When Zn₂Ca₅N (Pnma) is calculated with DFT-r2SCAN, the mean atomic volume is 26 A^3/atom.
When LaUBe26 (F432) is calculated with DFT-r2SCAN, the La-site Vzz is 0.00 ×10²¹ V/m² and the U-site Vzz is 0.00 ×10²¹ V/m².
We ran DFT-r2SCAN on Ca2Ni2In (Immm) and found that its absolute value of eQV_zz/h at the nickel nucleus is 7.16 MHz, its highest-frequency Ni NQR line is 3.86 MHz, its In-site Vzz is 13.5 ×10²¹ V/m², its In quadrupolar asymmetry parameter ηQ is 0.41, its absolute value of eQV_zz/h at the indium nucleus is 251 MHz and its highest-frequency In NQR line is 41.3 MHz.
We ran r²SCAN+rVV10 shifted to the HSE06 gap on InGeSe (R3̄m) and found that its calculated onset energy in excess of the band gap Eg is 0.23 eV, its direct absorption onset at α = 10 μm⁻¹ is 2.38 eV, its direct absorption coefficient at 589 nm is 7.6 per μm and its theoretical maximum power conversion efficiency of a 0.5 μm thick solar cell from direct absorption is 20.8 %.
When NiY₂Ge₄ (Amm2) is calculated with DFT-r2SCAN, the 450 nm reflectance is 48 %, the 550 nm reflectance is 51 %, the 633 nm reflectance is 50 % and the 650 nm reflectance is 50 %.
We ran r²SCAN+rVV10 on Ag₃SbSe₄ (I4̄2m) and found that its normalized first moment of the occupied Se 4p projected density of states about EF is -3.04 eV.
We ran DFT-r2SCAN on Y2FePt4Si3 (P-4m2) and found that its Y 4d PDOS at EF (states/eV/Y atom) is 0.40, its Fe 3d PDOS at EF (states/eV/Fe atom) is 0.23, its Pt 5d PDOS at EF (states/eV/Pt atom) is 0.30 and its Si 3p PDOS at EF (states/eV/Si atom) is 0.26.
When Ga₂BaTe₂S₂ (Cccm) is calculated with r²SCAN+rVV10, the K0 is 30 GPa.